LDA run on NiCuAg8 [Cmmm, No. 65], +3% biaxial strain parallel to (001) (remark: doubtful) finished: N(E) within ~0.2 eV of EF = 0.305 states/eV per atom
PET-OMAD-S (machine-learned potential) run on gamma-Ge3N4 [Fd-3m, No. 227], uniaxial strain ∥ [001]: +2% finished: lowest zone-center optical phonon frequency (negative if imaginary) = 141.4 1/cm
r2SCAN run on AgBiOSe [P4/nmm], +3% biaxial strain in the (110) plane finished: ΔE vs. the undeformed cell = 14.70 meV per atom, average in-plane stress (tensile positive) = 3.906 GPa
HSE06 run on MgBe3S2Te2 [R3m] finished: calculated bandgap = 1.30 eV
rev-vdW-DF2 run on Se [Cmcm] finished: ω_max(Γ) of the simulation cell = 365.7 1/cm
PBEsol run on AuPd3 [I4/mmm, No. 139] (remark: doubtful) finished: N(E) within ~0.2 eV of EF = 1.596 states/eV per atom, mean carrier speed at the Fermi energy = 2.435 10⁵ m/s
HSE06 run on Ba6MgZnSe8 [R32] finished: V/N = 33.1 Å^3/atom
r2SCAN run on Ga4Pt2ZrHf [Amm2, No. 38] finished: ΔEf = -0.82 eV/atom
MVS run on B3P2N [P3m1] finished: electron effective mass = 0.49 m_e
WC run on Sn5SeTe4 [R-3m, No. 166] finished: calculated bandgap = 0.00 eV
optPBE-vdW run on CdYZn4 [P6/mmm] finished: N(E) within ~0.2 eV of EF = 0.421 states/eV per atom
B3LYP run on δ-TaNO, +1.5% biaxial strain parallel to (001) finished: calculated bandgap = 2.44 eV; vs experiment: unstrained TaNO (β): band gap = 2.4 eV